Computed values

[PBEsol] Ti2In in Cmcm, Ga at the In position, site fraction 1/12: density of states within about 0.4 eV of the Fermi level = 1.106 states/eV per atom
[r²SCAN+SOC] Hf2ZrTiN4 in P4/mmm: density of states within about 0.4 eV of the Fermi level = 0.374 states/eV per atom
[r²SCAN+rVV10] Ti4NbNi3Ge4 in Pm, Au at the Ni position (3-fold site), site fraction 1/6: density of states within about 0.4 eV of the Fermi level = 0.645 states/eV per atom
[rSCAN] Pt3B in P6322, Al at the B position, site fraction 1/6: density of states within about 0.4 eV of the Fermi level = 0.464 states/eV per atom
[LDA] Y5Sc3C2N2S4 in Cm: density of states within about 0.4 eV of the Fermi level = 0.248 states/eV per atom
[PBEsol] Sr2Pd2Au2As2BiSb in Imma: density of states within about 0.4 eV of the Fermi level = 0.407 states/eV per atom, energy of mixing from SrPdAuAsSb and SrPdAuAsBi in the P4/nmm structure = -3.817 meV/atom
[HSE06] Ru7CoAl8 in Cmmm, neutral Al vacancy (next to 8 Ru), 32-atom cell: density of states within about 0.4 eV of the Fermi level = 0.599 states/eV per atom
[r2SCAN] Ag3Sb in Pmmn: density of states within about 0.4 eV of the Fermi level = 0.203 states/eV per atom
[HLE17] RhIn6 in P4/mmm, Zn at the In position (site 1 of 3), dopant: Zn, 8.33%: density of states within about 0.4 eV of the Fermi level = 0.395 states/eV per atom
[HSEsol] Y2Pd4CuGa3 in C222, Ni at the Pd position (site 2 of 3), site fraction 1/12: density of states within about 0.4 eV of the Fermi level = 0.397 states/eV per atom
[HSE06] Sr2Ag3GaAl4 in P-4m2, neutral Ag vacancy (4-fold site), 30-atom cell: density of states within about 0.4 eV of the Fermi level = 0.385 states/eV per atom
[HSE06] MgFe2 in P63/mmc: density of states within about 0.4 eV of the Fermi level = 0.479 states/eV per atom, spin polarisation near the Fermi level = -40.86 %, largest spin moment on one atom = 2.989 μB
[HISS] YTaGe in P4/nmm, Sb at the Ge position, site fraction 1/8: density of states within about 0.4 eV of the Fermi level = 0.604 states/eV per atom
[PBEsol] Sr2Cu3O5 in Cmmm, C at the O position (site 1 of 3), dopant: C, 20%: density of states within about 0.4 eV of the Fermi level = 0.307 states/eV per atom
[r²SCAN-L] LaGaBi2 in P6/mmm: density of states within about 0.4 eV of the Fermi level = 0.307 states/eV per atom
[PBEsol] Zr4IrRhCo2 in Amm2: density of states within about 0.4 eV of the Fermi level = 0.642 states/eV per atom, shear modulus (Hill average) = 54.10 GPa, Young's modulus (Hill average) = 147.0 GPa, highest zone-centre vibration of the computed cell = 237.4 cm⁻¹, energy of mixing from Zr2IrCo and Zr2RhCo in the Cmcm structure = -0.315 meV/atom, Poisson's ratio (Hill average) = 0.359
[rVV10] In3SbTe6 in P21/m, I at the Te position (site 1 of 6), site fraction 1/24: density of states within about 0.4 eV of the Fermi level = 0.322 states/eV per atom
[PBEsol] SrNiSn2Ge in I4mm, neutral Ni-on-Ge antisite, 25-atom cell: density of states within about 0.4 eV of the Fermi level = 0.430 states/eV per atom
[PBEsol] TiTaB3 in Cmcm, neutral antisite Ta on the Ti sublattice, supercell of 50 atoms: density of states within about 0.4 eV of the Fermi level = 0.195 states/eV per atom
[PBEsol] Yb3InC in Pm-3m, Sn substituting for In, 1 in 8: density of states within about 0.4 eV of the Fermi level = 5.409 states/eV per atom
[HSE12s] TiMo3N4 in P63/mmc, S substituting for N (next to 6 Mo), 1 in 16: density of states within about 0.4 eV of the Fermi level = 0.440 states/eV per atom
[r2SCAN] Nb5Si3 in P63/mcm, K at the Nb position (8-fold site), site fraction 1/20: density of states within about 0.4 eV of the Fermi level = 0.646 states/eV per atom
[HSE06] ScNb2Al in P4/mmm: density of states within about 0.4 eV of the Fermi level = 0.616 states/eV per atom
[r2SCAN] La10In3Sb3 in P-62m, neutral antisite In on the La sublattice (14-fold site), supercell of 32 atoms: density of states within about 0.4 eV of the Fermi level = 1.000 states/eV per atom
[r²SCAN+SOC] YPtZnAl2 in I4mm, neutral vacant Y site, supercell of 25 atoms: density of states within about 0.4 eV of the Fermi level = 0.460 states/eV per atom
[r2SCAN] Ta2MnCuPt12 in I4/mmm: density of states within about 0.4 eV of the Fermi level = 0.588 states/eV per atom, spin polarisation near the Fermi level = 4.68 %, largest spin moment on one atom = 4.184 μB, energy of mixing from TaMnPt6 and TaCuPt6 in the P4/mmm structure = 2.684 meV/atom
[PBEsol] Zr6RuBi2 in P31m, Hf at the Zr position (14-fold site), site fraction 1/18: density of states within about 0.4 eV of the Fermi level = 0.909 states/eV per atom
[r2SCAN] Zr2CoNi3Si4 in P-4m2: density of states within about 0.4 eV of the Fermi level = 0.351 states/eV per atom, spin polarisation near the Fermi level = 13.21 %, largest spin moment on one atom = 0.923 μB
[HSE06] ordered MoAs0.75P0.25 in Pm, neutral As interstitial, supercell of 32 atoms: density of states within about 0.4 eV of the Fermi level = 0.442 states/eV per atom
[HSE06] ZrNi5Al4 in P4/mmm: density of states within about 0.4 eV of the Fermi level = 0.408 states/eV per atom
[LDA] RbMnSe2 in I-4m2, neutral vacant Rb site, supercell of 36 atoms: density of states within about 0.4 eV of the Fermi level = 0.481 states/eV per atom, spin polarisation near the Fermi level = 97.47 %, net spin moment of the cell = 35 μB, largest spin moment on one atom = 4.074 μB
[PBEsol] Sc5Si2Bi in Fmmm, Zn at the Si position, site fraction 1/8: density of states within about 0.4 eV of the Fermi level = 1.170 states/eV per atom